DFT results

With r2SCAN+rVV10, we obtain for a surface N atom (bonded to 3 Al, and to Al of the adsorbate; 1.7 Å below the adsorbate-free surface's top heavy atom) beside the adsorbed product of the step N-AlMe2* + NH3 → N-AlMe(NH2)* + CH4 (earlier: AlMe3 monomer binds at N-H and loses Me as CH4) on AlN(10-10), with one NH2 on each top Al and one H on each top N (coverage 1.08 per nm²) (remark: the product may have lower forms) a distance from N to its nearest bonded Al neighbour of 1.88 Å, a max. N-Al bond distance of 1.90 Å and a d(N–Al_ads) of 1.93 Å.